DFT results

When Sr on Hf's site next to interstitial Li in monoclinic HfO2 (P21/c) (net spin 1 μB at charge 0 and 0 μB at charge -1, in a metastable form at charge -1) is calculated with DD-r²SCAN (remark: one charge is never the lowest (negative U); the host also self-traps holes; from an extrapolated curve; such barriers missed their lab check, and real ones can be far lower), the classical barrier for hole capture at charge state -1 (configuration-coordinate diagram) is 0.00 eV and the Marcus activation energy for hole capture by the defect in charge state -1 is 0.00 eV.
We ran BEEF-vdW on rev-vdW-DF2 geometries on an ordered monolayer of the phosphonic acid C6H6F9O3P (R-PO(OH)2 → RPO3H* + ½ H2, R = 1H,1H,2H,2H-perfluorohexyl) on bare Ir(111) (2.62 molecules per nm², 1 per cell) (remark: this kind of calculation missed its lab check; such changes were mostly too negative) and found that its overlayer-induced change in work function ΔW is 0.20 eV.
We ran ωB97M-V/C-PCM//B3LYP-D4 on the reaction of aqueous H₃PO₄ with Ga(OH)₂(H₂O)-OSn(OH)₃ (a model cluster for oxides of In, Ga, Zn or Sn, including IGZO and ITO) that breaks the Ga-O bond (explicit solvation by 3 further H2O, 1 mol dm⁻³ etchant, mechanism in which the metal first coordinates the new ligand) (remark: this method missed its lab check; rough, as its top isn't a saddle; the metal has fewer neighbors than in many solids, so may react far more easily than its film; the metal may hold too few waters; ωB97M-V's barriers on metals are below measured ones; forms with a further bridge, which can be much lower, were left out) and found that its Gibbs free energy of activation ΔG‡ at 25 °C for the greatest climb from the reactants or any previously reached minimum is 35.0 kJ mol⁻¹ and its log10 k (Eyring, per bond, k in s⁻¹, 25 °C, 1 M etchant) is 6.7.
When the band of the Hf-N stretch of N bonded to two C and Hf (mixed with the N-C stretch of CH3 bonded to N; one mode per cell) at the reacting site before the step (O)2Hf(NEtMe)2* + H2O → (O)2Hf(NEtMe)(OH)* + HNEtMe (earlier: Hf(NEtMe)4 binds at O-H and loses NEtMe as HNEtMe, then the grafted group loses NEtMe as HNEtMe to another O-H) on amorphous SiO₂ slab bearing 4.1 OH per square nanometer of surface (A_cell = 1.5 nm²) is calculated with PBEsol (remark: such values missed their lab check in r2SCAN+rVV10; one small patch, and a learned potential made the glass), the vibrational frequency in the harmonic approximation is 527 1/cm.
When vacancy-assisted chromium migration in orthorhombic RhSi (rhodium monosilicide) (Pnma, no. 62) (substitutional on the Rh site, paired with a Rh vacancy, b < a < c setting) is calculated with r2SCAN (remark: not checked against measurements), the Eb(solute–vacancy), with Eb > 0 for attraction is 0.19 eV.
We ran transition-state theory with Eckart tunneling on PW6B95-D3(BJ)//ωB97X-D3(BJ) on the protolytic elimination of HBr from Ti(OH)₂Br₂ + H₂O to form Ti(OH)₃Br in the gas phase (remark: the same calculation in ωB97M-V missed its lab check on rates) and found that its log10 rate constant (cm3 molecule-1 s-1, 100 °C, high-P limit) is -17.6, its log10 rate constant (cm3 molecule-1 s-1, 200 °C, high-P limit) is -16.8, its log10 rate constant (cm3 molecule-1 s-1, 300 °C, high-P limit) is -16.2 and its log10 rate constant (cm3 molecule-1 s-1, 400 °C, high-P limit) is -15.8.
When a Ga dangling bond (backed by three N) (charge +1; 1.2 Å into the GaN from the interface at the Ga face (0001) of GaN; nearest its centre are Ga at 0.0 Å, N at 1.9 Å and N at 1.9 Å) in a stack of HfO₂ on (0001)-oriented GaN is calculated with PBEsol on HSE06 geometries (remark: atoms' shifts narrowly missed their lab check; one small model of the interface), the initial-state Ga 2p binding energy shift due to the defect, for a single atom 0.0 Å from the defect centre is 1.44 eV, the initial-state N 1s core-level shift (CLS) in binding energy due to the defect for a single atom at 1.9 Å from its centre (lower in value of 2 inequivalent sites there) is 0.66 eV, the average initial-state N 1s BE shift due to the defect for the 2 atoms in the higher-valued of 2 groups 1.9 Å from its center is 0.74 eV, the initial-state N 1s binding energy shift due to the defect, for a single atom 2.8 Å from the defect centre is 0.50 eV, the mean initial-state Ga 2p core-electron binding energy shift (ΔCEBE) induced by the defect on 3 atoms lying 2.9 Å from its centre is 0.47 eV and the mean initial-state Ga 2p core-electron binding energy shift (ΔCEBE) induced by the defect on 4 atoms lying 3.2 Å from its centre is 0.32 eV.
We ran harmonic transition-state theory on r²SCAN+rVV10//rev-vdW-DF2 on the decomposition of Si₃H₈* to SiH₃SiH₂SiH₂* + H* over silicon-terminated tetragonal WSi₂(112) with preadsorbed chlorine (8.0 atoms/nm²) (lateral cell area: 1.24 nm²) (remark: the same calculation in rev-vdW-DF2 missed its lab check on clean surfaces' barriers; the layer has a lower arrangement that the search missed; the surface itself rearranges; counts from the reactant's rearranged layer; the top may be too high, as its layer is in a higher form than the reactant's; may include a further rebuilding of the surface; any barrier to entering the layer is left out) and found that its log10 of the probability of reaction per impinging gas molecule at 300 °C, provided the layer does not block it is -9.1.
When a near-interface carbon interstitial in Al₂O₃/4H-SiC(0001) (2.8 Å into the amorphous Al2O3 from interface 1, the Si face, (0001), of 4H-SiC against Al2O3, bonded to 1 Al + 2 O at charge +2, bonded to 2 Al + 1 H + 1 O at charge -2) is calculated with TASK (remark: one site in one model; its rebonding leaves an atom further out short of a bond; the defect moves or rebonds away from this site; its depth differs with its charge; the same calculation in HSE06 missed its lab check), the thermodynamic transition level ε(+2/0) relative to the 4H-SiC valence band maximum is 0.62 eV.
When an O atom (bonded to 2 Ga and 1 Zn; 2.67 Å from the defect) at an O vacancy with one H 2.8 Å away (charge -1; as H on metal; the missing O was bonded to 3 In; the metals nearest to the vacant site are In at 1.9 Å, In at 2.0 Å, In at 2.5 Å, In at 3.1 Å and In at 3.2 Å) in amorphous multicomponent oxide with In, Ga and Zn cations in a mole ratio of 4:2:3 is calculated with r2SCAN (remark: such values missed their lab check; a learned potential made the glass; metals trap two of the electrons, and in HSE06 such forms are almost never as stable as charge +1), the C_Q(¹⁷O) is 5.55 MHz and the quadrupolar asymmetry parameter ηQ is 0.84.
We ran HISS on interstitial H near the interface of SiO2 on relaxed Si0.25Ge0.75(001) (1.2 Å inside a-SiO₂ from interface 2, coordinated by 1 Ge (q = +1) or 1 Si (q = -1)) (remark: one site in one model; a metastable level in HSE06; its rebonding leaves an atom further out short of a bond; its depth differs with its charge; the same calculation in HSE06 missed its lab check) and found that its E(0/-1) − EV, with EV of Si₀.₂₅Ge₀.₇₅ is 0.31 eV.
When the reaction CH3CHCH2* → CH2CHCH2* + H* on Si-terminated IrSi(011) (axes b < a < c) precovered with 15.3 Si per nm² (1.57 nm² cell) is calculated with r²SCAN+rVV10//rev-vdW-DF2 (remark: the same calculation in rev-vdW-DF2 missed its lab check on clean surfaces' barriers; the surface itself rearranges; an adsorbed state may be short-lived; the barrier may be too high, as the path starts above the reactants' lowest state; the layer is metastable), the reverse activation barrier from the separately adsorbed products is 1.90 eV.
When the gas-phase ligand exchange TaH3Cp2 + SiH3N(CH3)2 → TaH2(N(CH3)2)Cp2 + SiH4 is calculated with ωB97X-D3(BJ), the r(Ta–H) of the reacting bond in the first reactant is 1.77 Å, the Mayer bond index for the Ta-H bond that reacts in the first reactant is 0.92, the Ta partial charge in the first reactant (Hirshfeld scheme) is 0.25 e, the reacting Si-N bond distance in reactant 2 is 1.72 Å, the Si–N Mayer bond order in the second reactant (reacting bond) is 1.11 and the Hirshfeld charge of the silicon atom in the second reactant is 0.34 e.
When iron replacing hafnium (FeHf) in zircon-type hafnium(IV) silicate (overall spin moment 5 μB when the defect charge is -1, 4 μB when it is -2) is calculated with HISS (remark: this method missed its lab check), the double acceptor level (2-/1-) above Ev is 4.30 eV and the double acceptor level (2-/1-) below Ec is 3.91 eV.
We ran TASK on r²SCAN+rVV10 geometries on γ-InSe (R3m) with Cl on 6.25% of the Se sites (1.1×10²¹ cm⁻³) (bulk layered crystal, periodic array of neutral dopants, site beside 3 In (in its layer's upper half, along z), at the undoped r2SCAN+rVV10 lattice, no spin-orbit coupling) (remark: not checked against measurements; its carriers are neither clearly free nor bound) and found that its EV(doped) − EV(undoped) with the host cores aligned is -0.125 eV, its Bloch character retained by the valence band edge is 94 %, its projection of the VBM state onto Cl is 2.3 % and its VB edge exchange splitting (minority spin minus majority spin) is 0.029 eV.
When tin replacing selenium (SnSe) in antimonselite (diantimony triselenide) (4c site, 3-fold coordinated by antimony, average site–Sb distance 2.87 Å) is calculated with DD-RSH-CAM, the nearest-neighbour Sn–Se distance, charge state +4 is 2.68 Å, the displacement of Sn from the lattice site in charge state +4 is 1.59 Å, the nearest-neighbour Sn–Se distance, charge state 0 is 2.81 Å, the displacement of Sn from the lattice site in charge state 0 is 0.72 Å, the nearest-neighbour Sn–Sb distance, charge state -2 is 2.88 Å and the displacement of Sn from the lattice site in charge state -2 is 0.27 Å.